Computed values

Task: estimate the MACE-MPA-0 (machine-learned potential) result for In₄AlAs₃Sb₂ (R3m) (+1.5% biaxial strain in the (0001) plane, other dimensions held).
Answer: lowest optical phonon at the zone centre (negative if imaginary) 27.17 cm⁻¹

Task: estimate the r²SCAN result for ZnInGaTe₃S (P1).
Answer: volume 30.0 Å³ per atom

Q: What does mTASK give for Rb₂ScInBr₆ (R-3) (remark: doubtful)?
A: The hole mass (harmonic mean over directions) is 0.943 m_e.

Task: estimate the SevenNet-l3i5 (machine-learned potential) result for TiNi₂B₂ (I4/mmm).
Answer: elastic constant C44 93.33 GPa, Poisson's ratio (Hill average) 0.301, longitudinal speed of sound in a polycrystal 7.132 km/s, transverse speed of sound in a polycrystal 3.803 km/s and elastic Debye temperature 597.5 K

Task: estimate the r²SCAN result for ytterbium oxyselenide (P-3m1).
Answer: lowest optical phonon at the zone centre (negative if imaginary) 93.31 cm⁻¹

Task: estimate the optB88-vdW result for SnPb₃STe₂Se (Pm) (remark: doubtful: the gap is so narrow that the bands may be inverted).
Answer: mean electron mass 0.48 electron masses

Q: What does HSE12+SOC give for Ag₂HgSnS₂Te₂ (Fmm2)?
A: The volume is 29.1 Å³ per atom.

Q: What does HISS give for ordered PbSe₀.₂Te₀.₈ (R3m)?
A: The calculated band gap is 1.11 eV.

Q: What does r²SCAN give for TiRuPtAl (P4mm)?
A: The density of states within about 0.2 eV of the Fermi level is 0.421 states/eV per atom, the mean Fermi velocity is 3.481 10⁵ m/s, the shear modulus (Hill average) is 91.24 GPa, the Young's modulus (Hill average) is 240.2 GPa, the elastic constant C11 is 300.9 GPa and the elastic constant C12 is 199.1 GPa.

Task: estimate the HSE06 result for Nb₃Mo₃Ge₂Si (P-62m).
Answer: calculated band gap 0.00 eV

Q: What does r2SCAN+rVV10 give for ordered In₀.₆₂₅Ga₀.₃₇₅N (Cm)?
A: The energy of formation is -0.30 eV per atom.

Task: estimate the PET-OMAD-S (machine-learned potential) result for PtCu4 (I4/m) (remark: without LO-TO splitting).
Answer: top optical phonon 223 cm⁻¹

Q: What does HSE06+D3(BJ) give for Nb₃SeTe₈ (C2/m)?
A: The calculated band gap is 0.00 eV.

Task: estimate the r²SCAN result for MoPt2-type WPt₂ (+3% biaxial strain in the (001) plane).
Answer: lattice constant a 2.854 Å, lattice constant b 4.076 Å, lattice constant c 8.144 Å, density 20.12 g/cm³, mean distance to the nearest neighbour 2.700 Å and shortest distance from Pt to its first shell of neighbours 2.686 Å

Task: estimate the r²SCAN result for Zn2SeS (P-4m2) (1 + 1 superlattice).
Answer: density 4.756 g/cm³, mean distance to the nearest neighbour 2.373 Å, lattice constant a 3.909 Å, lattice constant c 5.526 Å, mean distance from S to its 4 nearest neighbours 2.353 Å and mean distance from Se to its 4 nearest neighbours 2.435 Å

Q: What does LDA give for Na₂Ga₂O₂SSe (Pm) (+2% biaxial strain in the (001) plane, other dimensions held)?
A: The calculated smallest direct gap is 2.124 eV.

Q: What does r²SCAN give for V₈NiPd (Cmmm)?
A: The mean distance from Ni to its 14 nearest neighbours is 2.764 Å.

Q: What does r²SCAN give for Ca₃NAs (P6₃/mmc)?
A: The lowest optical phonon at the zone centre (negative if imaginary) is 24.18 cm⁻¹.

Q: What does HSE06 give for Pb₃SnS₄ (P4/mmm)?
A: The energy of formation is -0.51 eV per atom.

Q: What does PBEsol give for BaCaLi2P2 (P-3m1)?
A: The elastic Debye temperature is 388.2 K.

Task: estimate the SG4 result for Li₂ZnBr₂Cl₂ (Cmm2).
Answer: longitudinal speed of sound in a polycrystal 2.783 km/s, transverse speed of sound in a polycrystal 1.477 km/s and elastic Debye temperature 167.9 K

Task: estimate the r2SCAN+SOC result for epsilon-tetramanganese nitride.
Answer: density of states within about 0.2 eV of the Fermi level 0.857 states/eV per atom, largest spin moment on one atom 3.893 μB and largest orbital moment on one atom, in size 0.004 μB
In experiments on it, the ordered moment is 0.9 μB (for Mn, face-centre Mn site, antiparallel to corner Mn).

Q: What does PBEsol give for MgCd3 (Pm-3m)?
A: The elastic constant C44 is 9.62 GPa, the Poisson's ratio (Hill average) is 0.400, the longitudinal speed of sound in a polycrystal is 3.174 km/s, the transverse speed of sound in a polycrystal is 1.297 km/s and the elastic Debye temperature is 159.5 K.

Task: estimate the r2SCAN-L result for VFeIrPt (Pmmm) (remark: doubtful).
Answer: volume 13.8 Å³ per atom

Task: estimate the r2SCAN+D3(BJ) result for ScBr3 (R-3).
Answer: energy of formation -2.18 eV per atom
Experiment gives it a formation enthalpy of -751 kJ/mol (298 K).

Task: estimate the r²SCAN result for MgAl₅ (P-6m2).
Answer: volume 16.9 Å³ per atom

Task: estimate the r²SCAN result for Nb₄Ta₄SiGe₃ (Amm2).
Answer: volume 17.1 Å³ per atom

Task: estimate the LDA+SOC result for Na2MgSiTe4 (I-42m).
Answer: elastic constant C13 15.21 GPa, elastic constant C33 68.23 GPa, elastic constant C44 9.85 GPa and Poisson's ratio (Hill average) 0.350

Q: What does r²SCAN give for PbLaO₂Br (I4mm)?
A: The energy of formation is -2.57 eV per atom.

Task: estimate the r2SCAN+D3(BJ)-ATM result for Cs₂AgAuCd₂Se₄ (C2/m).
Answer: mean electronic relative permittivity 5.030 and long-wavelength refractive index (mean over directions) 2.243

Q: What does LDA give for ZnAl₂SnAs₄ (I-42m)?
A: The volume is 23.3 Å³ per atom.

Q: What does PBE0 give for InB₄NAs₄ (R3m) (+2.4% biaxial strain in the (10-10) plane, other dimensions held)?
A: The calculated smallest direct gap is 1.330 eV, the energy relative to the unstrained cell is 17.51 meV/atom and the mean in-plane stress, positive in tension is 7.865 GPa.